crystal	method	remark	result
single In atom adsorbed on Si(111) with a monolayer of F (one atop each top-layer Si atom)	transition-state theory on rev-vdW-DF2 with r²SCAN+rVV10's prefactor	the same calculation in r2SCAN+rVV10 missed its lab check on barriers; an idealized termination	single-path hopping rate in the most favourable direction at 25 °C 2.8e+10 s⁻¹
single lead atom on the (100) face of platinum	transition-state theory on PBEsol with r²SCAN+rVV10's prefactor	the same calculation in r2SCAN+rVV10 missed its lab check on barriers	single-path hopping rate in the most favourable direction at 25 °C 14 s⁻¹; single-path hopping rate in the most favourable direction at 100 °C 2300 s⁻¹; single-path hopping rate in the most favourable direction at 250 °C 760000 s⁻¹; single-path hopping rate in the most favourable direction at 400 °C 1.9e+07 s⁻¹
lone Ag adatom on 3% biaxially compressed Ir(111)	transition-state theory on RPBE with r²SCAN+rVV10's prefactor	not checked against measurements; only a scale, as the barrier is under 3 kT	single-path hopping rate in the most favourable direction at 25 °C 7.5e+10 s⁻¹; single-path hopping rate in the most favourable direction at 100 °C 1.3e+11 s⁻¹; single-path hopping rate in the most favourable direction at 250 °C 2.5e+11 s⁻¹; single-path hopping rate in the most favourable direction at 400 °C 3.6e+11 s⁻¹
a single Cu adatom on two layers of pseudomorphic Co on Rh(111)	transition-state theory on RPBE with PBEsol's prefactor	not checked against measurements; the adatom is metastable, as it's lower once it enters or rearranges the surface; the added element's arrangement is assumed; only a scale, as the barrier is under 3 kT	single-path hopping rate in the most favourable direction at 25 °C 1.4e+11 s⁻¹; single-path hopping rate in the most favourable direction at 100 °C 2.5e+11 s⁻¹; single-path hopping rate in the most favourable direction at 250 °C 4.8e+11 s⁻¹; single-path hopping rate in the most favourable direction at 400 °C 6.8e+11 s⁻¹
a single Ag adatom on monolayer MoS2 under 3% of biaxial tension	transition-state theory on HSE06//r²SCAN+rVV10 with r²SCAN+rVV10's prefactor	the same calculation in r2SCAN+rVV10 missed its lab check on barriers	single-path hopping rate in the most favourable direction at 25 °C 4.6e+10 s⁻¹
a single Al adatom on Al(111) under 1.5% of biaxial compression	transition-state theory on RPBE with r²SCAN+rVV10's prefactor	not checked against measurements; only a scale, as the barrier is under 3 kT	single-path hopping rate in the most favourable direction at 25 °C 1.1e+12 s⁻¹; single-path hopping rate in the most favourable direction at 100 °C 1.4e+12 s⁻¹; single-path hopping rate in the most favourable direction at 250 °C 1.8e+12 s⁻¹; single-path hopping rate in the most favourable direction at 400 °C 2e+12 s⁻¹
Ni/Au(111) (single adatom, 3% biaxial tensile strain)	transition-state theory on r²SCAN+rVV10	not checked against measurements; functionals disagree on its spin	single-path hopping rate in the most favourable direction at 25 °C 4.8e+10 s⁻¹; single-path hopping rate in the most favourable direction at 100 °C 1.2e+11 s⁻¹
Au/NiAl(110) (single adatom, bare surface)	transition-state theory on r²SCAN+rVV10	this method missed its lab check on barriers	single-path hopping rate in the most favourable direction at 25 °C 1.9e+06 s⁻¹; single-path hopping rate in the most favourable direction at 100 °C 2.9e+07 s⁻¹; single-path hopping rate in the most favourable direction at 250 °C 6.1e+08 s⁻¹; single-path hopping rate in the most favourable direction at 400 °C 3.3e+09 s⁻¹